Simulation summary

1. CoPt5 [Amm2], neutral O interstitial, 36-atom cell, Co-rich: r²SCAN formation energy E_f 1.9 eV
2. cubic SrNiSi [#198]: r²SCAN atomic volume 21 Å³ per atom
3. tetragonal ZrTi₂Mn (1 1 0) [#123], 8.5 Å thick film: DFT-LDA density of states N(E) averaged over approximately EF ± 0.2 eV 1.232 states/eV per atom
4. trigonal TiSi₂C₃ [#156]: PET-MAD-S 1.6+D3(BJ) (machine-learned potential) atomic volume 11 Å³ per atom
5. tetragonal Rh₆CoCuGa₈ [#139]: BEEF-vdW magnetic moment per atom 0.0 μ_B/atom
6. aragonite CaCO₃ (0 0 1) [#62], 4.0 Å thick film: PET-OMat-S (machine-learned potential) surface energy σ 0.5 J/m^2; vs expt.: CaCO3 (R-3c): surface energy = 0.23 J/m² (single crystal, solid-vapour)
7. tetragonal Ir₈Pd (0 0 1) [#139], 5.7 Å thick film: GGA-PBEsol (remark: doubtful) density of states N(E) averaged over approximately EF ± 0.2 eV 1.401 states/eV per atom
8. trigonal Li₂PdBr₆ [#162]: PBEsol+DMFT maximum dynamically screened moment of a d shell in the paramagnetic state 0.000 μ_B, maximum equal-time d-shell moment 1.005 μ_B
9. monoclinic MgZn₃SeSTe₂ [#5]: GGA-PBEsol effective mass of electrons 0.12 m0
10. Zn5S2Te3 [I-4m2]: HSE computed minimum direct band gap 2.060 eV
11. Y4Au3Zn [P4/mmm]: HSE density of states N(E) averaged over approximately EF ± 0.4 eV 0.491 states/eV per atom
12. hexagonal SnZnTe₂ [#186], two-dimensional crystal, number of layers: 1: PBEsol+D3(BJ) computed minimum direct band gap 1.144 eV
13. tetragonal Mo₃Ge₂Si₄ (0 0 1) [#139], 11.9 Å thick film: HSE computed electronic band gap 0.0 eV
14. monoclinic In₂ZrF₆ (0 1 0) [#12], 7.7 Å thick film: GGA-PBEsol surface energy σ 0.1 J/m^2
15. monoclinic LiFeSn₂O₆ (0 0 1) [#15], 5.5 Å thick film: GGA-PBEsol (remark: not the ground state; doubtful: the result may have an error that comes from the set-up or the analysis) largest local spin magnetic moment μ_spin 3.668 μ_B
16. monoclinic Zr₇C₂N₅ [#12], neutral nitrogen vacancy defect (v_N) (site 1 of 3), 42-atom simulation cell, with respect to the elemental phases: HSE (remark: doubtful: it includes the strain energy of another functional's geometry) formation energy E_f 3.1 eV